DFT results

| crystal | system | method | remark | result |
|---|---|---|---|---|
| WOCl$_{4}$/NiAl(110), clean surface | 1.08 intact molecules per nm² | rev-vdW-DF2 | partly dissociated, with a bond stretched by over 18% | closest bonding distance of adsorbate W to surface Ni 2.48 Å |
| W(NtBu)2(NMe2)2 adsorbed on bare NiSi(010), in the setting Pnma, whose b is the shortest axis | 0.44 intact molecules per nm² | r2SCAN+rVV10 | partly dissociated, with a bond stretched by over 18%; the thin slab distorts; the surface is metastable, as it has a lower form | closest bonding distance of adsorbate W to surface Ni 2.53 Å; closest bonding distance of adsorbate N to surface Si 1.79 Å; maximum adsorption-induced W–N bond length change 0.374 Å; maximum adsorption-induced C–N bond length change 0.082 Å; maximum adsorption-induced C–H bond length change 0.011 Å |